DFT results

Within r²SCAN, the zirconium titanium niobium nitride Zr4TiNbN6 (P3m1) is found to have a density of states within about 0.4 eV of the Fermi energy of 0.352 states/eV per atom.
Cd3HgSb4As4 (R3m) (+3% biaxial strain in the (0001) plane) was studied in HSE, where its density of states within about 0.4 eV of the Fermi energy equals 0.337 states/eV per atom and its average in-plane stress (tensile positive) equals 2.026 GPa.
Ta3GeAs5 (C2) was studied in r²SCAN, where its density of states within about 0.4 eV of the Fermi energy equals 0.466 states/eV per atom, its Voigt–Reuss–Hill shear modulus equals 50.24 GPa, its Hill Young's modulus EH equals 135.7 GPa, its ω_max(Γ) of the simulation cell equals 223.8 1/cm, its mixing enthalpy with respect to P6222 TaGe2 and P6222 TaAs2 equals 10.52 meV atom⁻¹ and its Voigt-Reuss-Hill Poisson ratio ν_VRH equals 0.351.
Within GGA-PBEsol, TaVMn2 (Cmmm) (remark: doubtful: it relaxed to a cell whose proportions differ from the given one's by over 8%) is found to have a density of states within about 0.4 eV of the Fermi energy of 0.476 states/eV per atom and an ω_max(Γ) of the simulation cell of 345.4 1/cm.
Within GGA-PBEsol, IrAsO4 (I41md) is found to have a density of states within about 0.4 eV of the Fermi energy of 0.372 states/eV per atom, a near-EF spin polarization of -5.14 % and a highest spin moment of any atom of 0.081 Bohr magnetons.
Within BLYP, La4Pb3SiO4 (I4mm) (remark: doubtful) is found to have a density of states within about 0.4 eV of the Fermi energy of 0.325 states/eV per atom.
SnGe7C4 (P3m1) was studied in GGA-PBEsol, where its density of states within about 0.4 eV of the Fermi energy equals 0.170 states/eV per atom.
Within AM05, TaNbAsP (Imm2) is found to have a density of states within about 0.4 eV of the Fermi energy of 0.222 states/eV per atom.
Within HSE, the zirconium tantalum aluminum carbide ZrTaAlC (Cm) is found to have a density of states within about 0.4 eV of the Fermi energy of 0.271 states/eV per atom and a mixing enthalpy with respect to R3m Zr2AlC and R3m Ta2AlC of -0.333 meV atom⁻¹.
intermetallic LaEuPd6Au4 (Immm) was studied in HISS, where its density of states within about 0.4 eV of the Fermi energy equals 0.239 states/eV per atom, its near-EF spin polarization equals 4.65 % and its highest spin moment of any atom equals 6.969 Bohr magnetons.
TiRuSi (Pnma) was studied in r²SCAN, where its density of states within about 0.4 eV of the Fermi energy equals 0.443 states/eV per atom, its Voigt–Reuss–Hill shear modulus equals 83.83 GPa, its Hill Young's modulus EH equals 220.9 GPa, its Voigt-Reuss-Hill Poisson ratio ν_VRH equals 0.318, its polycrystalline longitudinal sound velocity equals 6.802 km/s and its polycrystalline transverse sound velocity equals 3.515 km/s.
Within rMS-RPBEl, Sc3Ti3Ru2Al4 (I4/mmm) (+6.75% shear strain between [100] and [001]) is found to have a density of states within about 0.4 eV of the Fermi energy of 0.732 states/eV per atom, an energy difference ΔE with respect to the unstrained lattice of 20.58 meV atom⁻¹ and a tangential stress of 5.955 GPa.
Within HISS, CaMgRh2C2 (Fmmm) is found to have a density of states within about 0.4 eV of the Fermi energy of 0.201 states/eV per atom.
Within HSE, Hf4S5Te3 (P3m1) (on the lattice of Ti4S5Te3) is found to have a density of states within about 0.4 eV of the Fermi energy of 0.217 states/eV per atom.
Within r²SCAN+D3(BJ)-ATM, Ti2MoC2Si (P-6m2) is found to have a density of states within about 0.4 eV of the Fermi energy of 0.405 states/eV per atom.
Within GGA-PBEsol, Y2Ag2Sn (P2/m) is found to have a density of states within about 0.4 eV of the Fermi energy of 0.690 states/eV per atom and an ω_max(Γ) of the simulation cell of 186.8 1/cm.